DFT results

oxygen vacancy with incorporated nitrogen near the interface between amorphous Al2O3 and the amorphous InGaZnO4 beneath it, 2.0 Å into the amorphous Al2O3 from interface 2 / HSE06 hybrid DFT (remark: one site in one model; one charge is only metastable; the passivant doesn't stay bonded at the defect; includes a wider rearrangement of the stack; an unsure charge correction; its depth differs with its charge; this method missed its lab check) / thermodynamic charge-state transition energy (+4/+3) measured from the valence band top of amorphous InGaZnO4 2.88 eV
V_Si–H complex near the a-SiO2/a-InGaZnO4 interface, 1.8 Å into the amorphous SiO2 from interface 1 / r2SCAN meta-GGA (remark: one site in one model; includes a wider rearrangement of the stack; the same calculation in HSE06 missed its lab check) / thermodynamic charge-state transition energy (+1/-1) measured from the valence band top of amorphous InGaZnO4 1.08 eV